Computed values

crystal & case & functional & remark & result \\
\hline
reaction MoO2(acac)2* → MoO2(CH3C(O)CC(CH3)O)(acac)* + H* on Mo(110) precovered with 9.1 H per nm² & 1.75 nm² cell, acac: acetylacetonate & r2SCAN+rVV10//rev-vdW-DF2 & the same calculation in rev-vdW-DF2 missed its lab check on clean surfaces' barriers & activation energy from the adsorbed reactant 0.59 eV; saddle-point energy with respect to the gaseous reactant -5.65 eV; transition-state destabilization relative to the clean surface, both energies referenced to the gas (positive = less stable) 0.34 eV \\
WOCl* → WO* + Cl* on the Si-terminated tetragonal WSi$_{2}$(112) surface & - & optB88-vdW//rev-vdW-DF2 & the same calculation in rev-vdW-DF2 missed its lab check & activation energy from the adsorbed reactant 0.56 eV \\
BCl* + * → B* + Cl* on W(110), with * a surface site & - & RPBE//rev-vdW-DF2 & - & activation energy from the adsorbed reactant 0.70 eV \\
the reaction Ru(CO)5* → Ru(CO)4* + CO* on Al-terminated RuAl(100) & - & optB88-vdW//rev-vdW-DF2 & the same calculation in rev-vdW-DF2 missed its lab check & activation energy from the adsorbed reactant 0.13 eV; saddle-point energy with respect to the gaseous reactant -2.03 eV \\
decomposition BN* → B* + N* on the Si-terminated RhSi(011) slab (MnP prototype, axes b < a < c) & - & optB88-vdW//rev-vdW-DF2 & the same calculation in rev-vdW-DF2 missed its lab check & activation energy from the adsorbed reactant 2.87 eV \\
surface reaction Al(acac)(ads) → Al(ads) + acac(ads) on Cu(111) & acac: acetylacetonate & optB88-vdW//rev-vdW-DF2 & the same calculation in rev-vdW-DF2 missed its lab check & activation energy from the adsorbed reactant 2.33 eV \\
breakdown of CH$_{3}$N(C)CH already adsorbed on rhodium (111) into CH$_{3}$NCH* and adsorbed C & - & rev-vdW-DF2 & this method missed its lab check & activation energy from the adsorbed reactant 0.75 eV \\
bond-breaking step that turns adsorbed CH$_{3}$N into adsorbed CH$_{2}$N plus hydrogen adatom on Ni/Si-terminated NiSi(111) & - & r2SCAN+rVV10//rev-vdW-DF2 & the same calculation in rev-vdW-DF2 missed its lab check & activation energy from the adsorbed reactant 1.02 eV \\
reaction Ru(CO)* → Ru* + CO* on Ru(0001) precovered with 9.8 CO per nm² & 1.02 nm² cell & rev-vdW-DF2 & this method missed its lab check on clean surfaces' barriers; an adsorbed state may be short-lived; only an estimate, as no saddle converged & activation energy from the adsorbed reactant 0.12 eV \\
the reaction SiH2F2* → SiH2F* + F* on Si-terminated PtSi(011) (axes b < a < c) & - & RPBE//rev-vdW-DF2 & the reactant is unbound in this method, so this means little & activation energy from the adsorbed reactant 0.93 eV \\
bond-breaking step that turns adsorbed Ti(NH$_{3}$)I$_{3}$ into adsorbed Ti(NH$_{2}$)I$_{3}$ plus hydrogen adatom on N/Ti-terminated TiN(100) & - & rev-vdW-DF2 & this method missed its lab check & activation energy from the adsorbed reactant 0.46 eV \\
Ir(c-C(CH$_{2}$)CHCHCHCH)* → Ir* + c-C(CH$_{2}$)CHCHCHCH* on Ir(211) & - & rev-vdW-DF2 & this method missed its lab check & activation energy from the adsorbed reactant 1.07 eV \\
the reaction C2H2* → CHC* + H* on Al/Co-terminated CoAl(110) & - & r2SCAN+rVV10//rev-vdW-DF2 & the same calculation in rev-vdW-DF2 missed its lab check; the slab's lower magnetic state isn't used & activation energy from the adsorbed reactant 1.26 eV; saddle-point energy with respect to the gaseous reactant -2.22 eV \\
Al(C$_{2}$H$_{5}$)* → Al* + C$_{2}$H$_{5}$* on the Al/Rh-terminated RhAl(110) surface & - & rev-vdW-DF2 & this method missed its lab check & activation energy from the adsorbed reactant 1.36 eV \\
the reaction MoO2(NH3)Cl2* → MoO2Cl2* + NH3* on Mo/N-terminated β-Mo2N(001) & - & RPBE//rev-vdW-DF2 & - & activation energy from the adsorbed reactant 0.70 eV \\
the reaction SiH3Cl* → SiH3* + Cl* on Si-terminated hexagonal MoSi2(10-11) & - & RPBE//rev-vdW-DF2 & the saddle is mainly another motion than the bond's breaking; further bonds break past the saddle; the reactant is unbound in this method, so this means little & activation energy from the adsorbed reactant 0.35 eV \\
bond scission step SiCl$_{3}$N(C(CH$_{3}$)(NCH$_{3}$))(CH$_{3}$)* → SiCl$_{2}$N(C(CH$_{3}$)(NCH$_{3}$))(CH$_{3}$)* + Cl* on the Si termination of CoSi$_{2}$(111) & - & optB88-vdW//rev-vdW-DF2 & the same calculation in rev-vdW-DF2 missed its lab check; a lower, chelated state may have been missed; the saddle is mainly another motion than the bond's breaking & activation energy from the adsorbed reactant 0.78 eV \\
SiF$_{2}$I(a) → SiF$_{2}$(a) + I(a) step on the C49-TiSi$_{2}$(021) slab terminated by Si (bulk cell with a < c < b) & - & RPBE//rev-vdW-DF2 & a pose with a barely broken bond is lower; the surface itself rearranges; an earlier saddle may be higher & activation energy from the adsorbed reactant 0.41 eV \\
the reaction Al(CH3)F* → Al(CH3)* + F* on Al/Ni-terminated NiAl(110) & - & RPBE//rev-vdW-DF2 & the top lies below the separated reactants or products & activation energy from the adsorbed reactant 0.64 eV \\
surface reaction C$_{2}$H$_{5}$_ads → CH$_{3}$_ads + CH$_{2}$_ads on Mo$_{3}$Si(110), Si termination & - & RPBE//rev-vdW-DF2 & - & activation energy from the adsorbed reactant 2.18 eV \\
reaction CHNH* → CNH* + H* on Ru/Si-terminated CsCl-type RuSi(110) & - & optB88-vdW//rev-vdW-DF2 & the same calculation in rev-vdW-DF2 missed its lab check & activation energy from the adsorbed reactant 0.92 eV \\
fragmentation Ta(NH)Br(a) → TaBr(a) + NH(a) on (10-11)-oriented ε-TaN with nitrogen termination & - & r2SCAN+rVV10//rev-vdW-DF2 & the same calculation in rev-vdW-DF2 missed its lab check; the saddle has no imaginary mode on a rigid slab & activation energy from the adsorbed reactant 0.89 eV \\
the reaction Al(CH2CHCH2)(C2H5)2* → Al(C2H5)2* + CH2CHCH2* on Al/Ir-terminated IrAl(110) & - & RPBE//rev-vdW-DF2 & - & activation energy from the adsorbed reactant 0.45 eV; saddle-point energy with respect to the gaseous reactant -0.69 eV \\
reaction Al(hfac)Cl2* → AlCl2* + hfac* on Al-terminated θ-CuAl2(001) & hfac: hexafluoroacetylacetonate & rev-vdW-DF2 & this method missed its lab check; DFT didn't follow the whole path & activation energy from the adsorbed reactant 0.96 eV; saddle-point energy with respect to the gaseous reactant -1.66 eV \\
reaction AlBr* → Al* + Br* on Al-terminated γ-TiAl(110) & - & optB88-vdW//rev-vdW-DF2 & the same calculation in rev-vdW-DF2 missed its lab check & activation energy from the adsorbed reactant 0.86 eV; saddle-point energy with respect to the gaseous reactant -1.43 eV \\